Computed values

Within HSE06, Mg substituting for Sc in ScZn2 (P-62m) (1 in 9) is found to have a ΔE_sub of 0.88 eV. Au substituting for Cd (site 2 of 2) in Mg3Cd2HgS6 (Cm) (1 in 6) was studied in r²SCAN+D4 (remark: doubtful: it includes the strain energy of another functional's geometry), where its ΔE_sub equals 2.81 eV. Within PBEsol, Te_Ga (site 1 of 2) in monoclinic Ga₂S₃ (1 in every 24 substituted) is found to have a ΔE_sub of 3.19 eV. Zn_Al (site 1 of 2) in gallium aluminum phosphide (GaAl₃P₄) (Pmm2) (1 in every 12 substituted) was studied in PET-OMat-S (machine-learned potential), where its ΔE_sub equals 1.14 eV. Within PBEsol, Sn_Ni in Cu3Au-type MnNi₃ (1 in every 24 substituted) (remark: doubtful) is found to have a ΔE_sub of -0.05 eV. Within LDA, Li_Pd in palladium copper boride (Pd₆Cu₂B) (Fm-3m) (1 in every 24 substituted) (remark: doubtful: it includes the strain energy of another functional's geometry) is found to have a ΔE_sub of -0.45 eV. Within HSE06, Hg substituting for Au (next to 4 In and 4 Sb) in Au3In3BiSb2 (P3m1) (1 in 12) (remark: doubtful) is found to have a ΔE_sub of 0.82 eV. Within SG4, As_Ge (8-fold site) in yttrium nickel tin germanide (Y₄Ni₂SnGe₄) (P-1) (1 in every 12 substituted) (remark: doubtful: it includes the strain energy of another functional's geometry) is found to have a ΔE_sub of -0.41 eV. Within HSE06, Se_Al in delafossite CuAlO₂ (R-3m) (1 in every 7 substituted) (remark: doubtful: it includes the strain energy of another functional's geometry) is found to have a ΔE_sub of 10.50 eV. Pt_Pd (12-fold site) in intermetallic Pd₅Al₂ (C2/c) (1 in every 20 substituted) was studied in vdW-DF3-opt2 (remark: doubtful: it includes the strain energy of another functional's geometry), where its ΔE_sub equals -0.11 eV. H_O (site 1 of 2) in cadmium bismuth lead oxide (CdBi₂PbO₆) (R3) (1 in every 24 substituted) was studied in WC (remark: doubtful: it includes the strain energy of another functional's geometry), where its ΔE_sub equals 2.90 eV. Within r²SCAN+D3(BJ), Na_Cu (site 2 of 2) in kesterite-type Cu₂ZnSnSe₄ (1 in every 10 substituted) is found to have a ΔE_sub of -1.36 eV. Within MACE-MPA-0 (machine-learned potential), Ca substituting for Sr in orthorhombic SrSnO3 (Pnma) (1 in 8) is found to have a ΔE_sub of 0.06 eV. As_N (site 1 of 4) in yttrium scandium nitride (Y₃Sc₅N₈) (C2/m) (1 in every 16 substituted) was studied in BEEF-vdW (remark: doubtful: it includes the strain energy of another functional's geometry), where its ΔE_sub equals 3.70 eV. Bi substituting for Sn (site 1 of 3) in Ba2MgAg3Sn4 (C222) (1 in 12) was studied in PBEsol, where its ΔE_sub equals 0.09 eV. Within r²SCAN, O substituting for N (next to 4 Sc and 2 Zr) in Sc3ZrN4 (Cmmm) (1 in 16) is found to have a ΔE_sub of -2.09 eV. Within PET-OMat-S (machine-learned potential), Pb_Sb (next to 2 Y and 4 Zr) in yttrium zirconium antimonide (Y₂ZrSb₃) (I4/mmm) (1 in every 15 substituted) is found to have a ΔE_sub of 0.96 eV. Within PET-OMat-S (machine-learned potential), Pb_In (site 2 of 2) in yttrium indium nitride (Y₉In₃N₂) (P-3m1) (1 in every 6 substituted) is found to have a ΔE_sub of 0.06 eV. Within HSE06, Co_Rh in Rh (1 in every 27 substituted) (remark: doubtful: it includes the strain energy of another functional's geometry) is found to have a ΔE_sub of -0.39 eV. Within PBEsol, S_O in niobium oxide (NbO) (Pm-3m) (1 in every 12 substituted) is found to have a ΔE_sub of 4.13 eV. Au_Zr in 1T-ZrTe₂ (P-3m1) (1 in every 9 substituted) was studied in rVV10, where its ΔE_sub equals 3.35 eV. Within PBEsol, Ni substituting for Zn in VZn3Ga3 (R-3m) (1 in 12) is found to have a ΔE_sub of -0.29 eV. Within r²SCAN, Mn_Sc in AlB2-type ScB₂ (1 in every 8 substituted) (remark: doubtful) is found to have a ΔE_sub of 1.95 eV. Within r²SCAN, Zn substituting for Fe in FeIn2Se4 (I-42m) (1 in 5) is found to have a ΔE_sub of -1.08 eV.